DFT results

Q: What does optB86b-vdW give for a 5-layer stack of WSe2 in AbA BcB CaC AcA CaC stacking (sites lettered from the bottom, anions in capitals) (remark: not checked against measurements)?
A: The difference in mean electrostatic potential at the atomic sites (layer 2 minus layer 1, counted from the bottom) is -41.1 mV, the difference in mean electrostatic potential at the atomic sites (layer 3 minus layer 2, counted from the bottom) is -50.0 mV, the difference in mean electrostatic potential at the atomic sites (layer 4 minus layer 3, counted from the bottom) is -1.1 mV and the difference in mean electrostatic potential at the atomic sites (layer 5 minus layer 4, counted from the bottom) is -8.9 mV.

Task: estimate the rev-vdW-DF2 result for a 5-layer stack of WS2 in AbA CaC BcB CaC AcA stacking (sites lettered from the bottom, anions in capitals) (remark: not checked against measurements).
Answer: difference in mean electrostatic potential at the atomic sites (layer 2 minus layer 1, counted from the bottom) 68.9 mV, difference in mean electrostatic potential at the atomic sites (layer 3 minus layer 2, counted from the bottom) 60.9 mV, difference in mean electrostatic potential at the atomic sites (layer 4 minus layer 3, counted from the bottom) -61.0 mV and difference in mean electrostatic potential at the atomic sites (layer 5 minus layer 4, counted from the bottom) -8.8 mV

Q: What does r2SCAN+rVV10 give for a 5-layer stack of MoS2 in AbA BcB AbA BcB CbC stacking (sites lettered from the bottom, anions in capitals) (remark: not checked against measurements)?
A: The difference in mean electrostatic potential at the atomic sites (layer 2 minus layer 1, counted from the bottom) is -45.9 mV, the interlayer charge transfer (electrons moving from layer 1 up to layer 2) is 1.70 ×10¹² cm⁻², the difference in mean electrostatic potential at the atomic sites (layer 3 minus layer 2, counted from the bottom) is 54.7 mV, the interlayer charge transfer (electrons moving from layer 2 up to layer 3) is -1.81 ×10¹² cm⁻², the difference in mean electrostatic potential at the atomic sites (layer 4 minus layer 3, counted from the bottom) is -56.1 mV and the interlayer charge transfer (electrons moving from layer 3 up to layer 4) is 1.80 ×10¹² cm⁻².

Q: What does LDA give for a 4-layer stack of BN in Ab Bc Ab Bc stacking (sites lettered from the bottom, anions in capitals) (remark: not checked against measurements)?
A: The difference in mean electrostatic potential at the atomic sites (layer 2 minus layer 1, counted from the bottom) is 157.4 mV, the difference in mean electrostatic potential at the atomic sites (layer 3 minus layer 2, counted from the bottom) is -136.2 mV and the difference in mean electrostatic potential at the atomic sites (layer 4 minus layer 3, counted from the bottom) is 126.2 mV.

Q: What does r2SCAN+rVV10 give for a 4-layer stack of InSe in AbbA BccB CbbC BaaB stacking (sites lettered from the bottom, anions in capitals) (remark: not checked against measurements)?
A: The difference in mean electrostatic potential at the atomic sites (layer 2 minus layer 1, counted from the bottom) is 11.7 mV, the interlayer charge transfer (electrons moving from layer 1 up to layer 2) is 0.22 ×10¹² cm⁻², the difference in mean electrostatic potential at the atomic sites (layer 3 minus layer 2, counted from the bottom) is 1.2 mV, the interlayer charge transfer (electrons moving from layer 2 up to layer 3) is -0.04 ×10¹² cm⁻², the difference in mean electrostatic potential at the atomic sites (layer 4 minus layer 3, counted from the bottom) is -15.0 mV and the interlayer charge transfer (electrons moving from layer 3 up to layer 4) is 0.42 ×10¹² cm⁻².